First-principles data

Within r2SCAN, Ni9Sn (Cmmm) is found to have a mass density of 9.45 g/cc, an energy above the lowest-energy combination of other phases of 38 meV/atom, a cohesive energy (E_coh) of 4.53 eV/atom and a DOS at the Fermi level of 1.02 per eV per atom.